At the transition-state theory on optB88-vdW//r2SCAN+rVV10 level, the reaction [C4H10N]* + Mo(CO)6 → [C4H10N]Mo(CO)5* + CO at a full inhibitor layer of butylamine (bound by BuNH2 → C4H10N* + ½ H2; 5.6 per nm²), less one molecule per cell, on bare TiN(100) slab (cell footprint 1.78 nm², gas pressure set to 10 Pa) (remark: not checked against measurements; from a constrained structure, not a true saddle; with estimated vibrations) shows a log10(r_net / s⁻¹) per site at 150 °C, competing reactions neglected of -17.1, a log10(r_net / s⁻¹) per site at 250 °C, competing reactions neglected of -14.2 and a log10(r_net / s⁻¹) per site at 350 °C, competing reactions neglected of -12.2.
At the r2SCAN+rVV10 level, N2H4 adsorbed on a full inhibitor layer of acetic acid (bound by AcOH + OH* → C2H3O2* + H2O; 0.7 per nm²) on methylated amorphous SiO2 with 2.8 Si-CH3/nm² and 1.4 OH/nm² (model of SiOCH) (1.45 nm² surface unit cell) (remark: this method missed its lab check on layers' densities and losses; one patch of a glass that a learned potential made; the slab may have a lower form) shows an adsorption energy for molecular (undissociated) adsorption, negative if favorable of -0.57 eV.
At the transition-state theory on optB88-vdW//r2SCAN+rVV10 level, the reaction Hf(NMe2)4 → C8H23HfN4* + H* (by C-H scission; Hf(NMe2)4 = tetrakis(dimethylamido)hafnium) at a full inhibitor layer of phenol (bound by phenol → C6H5O* + ½ H2; 2.5 per nm²) on bare Ru(0001) (1.57 nm² cell, gas at 10 Pa) (remark: not checked against measurements; with estimated vibrations) shows an Arrhenius E_a of the reaction from the adsorbed state at 250 °C of 0.74 eV, a log10[k(250 °C)/s⁻¹] for the adsorbed precursor state reacting of 1.5, a log10 k_r (reverse reaction, k_r in s⁻¹) at 250 °C of 5.0 and a log10 of the reaction probability per surface collision at 250 °C of -8.8.
At the rev-vdW-DF2//r2SCAN+rVV10 level, the reaction [C6H6N]* + GaCl3 → Cl* + [C6H6N]GaCl2 at a full inhibitor layer of aniline (bound by aniline + OH* → C6H6N* + H2O; 4.2 per nm²), less one molecule per cell, on amorphous HfO2 with 6.7 OH per nm² (1.19 nm² cell) (remark: not checked against measurements; one patch of a glass that a learned potential made) shows an energy of the separated products relative to the separated reactants of 0.02 eV.
According to transition-state theory on rev-vdW-DF2//r2SCAN+rVV10, bis(ethylcyclopentadienyl)ruthenium adsorbed on a full inhibitor layer of butyl(dimethylamino)dimethylsilane (bound by SiMe2(nBu)(NMe2) → SiC8H20N* + ½ H2; 1.3 per nm²) on bare copper(111) (cell footprint 1.48 nm², gas pressure set to 10 Pa) (remark: not checked against measurements; with estimated vibrations) has a log10 of the equilibrium site occupancy (fraction of sites) by the intact molecule at 250 °C, neglecting reactions of -7.8.
According to transition-state theory on rev-vdW-DF2//r2SCAN+rVV10, the reaction Hf(MeCp)2Me2 → C14H19Hf* + H* (by C-H scission; Hf(MeCp)2Me2 = dimethylbis(methylcyclopentadienyl)hafnium) at a full inhibitor layer of aniline (bound by aniline → C6H6N* + ½ H2; 2.7 per nm²), less one molecule per cell, on bare tungsten(110) (cell footprint 1.48 nm², gas pressure set to 10 Pa) (remark: not checked against measurements; with estimated vibrations) has an Arrhenius E_a of the reaction from the adsorbed state at 250 °C of 0.18 eV, a log10[k(250 °C)/s⁻¹] for the adsorbed precursor state reacting of 9.6, a log10 k_r (reverse reaction, k_r in s⁻¹) at 250 °C of 3.9 and a log10 of the reaction probability per surface collision at 250 °C of -0.3.